Simulation summary

Compound  Symmetry  Case  Theory  Volume [Å3/atom]
CaFeRhP2  No. 22  I-4m2 order  PET-OMat-S (machine-learned potential)  15.2